Computed values

Bi₁₅O₆₄SbV₁₆ [I4̄m2, #119] / r2SCAN / formation energy -2.11 eV per atom